Q: What does MACE-MPA-0+D3(BJ) (machine-learned potential) give for HfZrGeTiO₈ (space group No. 82) (remark: doubtful: the cell and its end members may not have kept one structure)?
A: The energy relative to the composition-weighted average of HfZr₂TiO₈ and HfGe₂TiO₈ in their I4̄ forms is 27.02 meV per atom.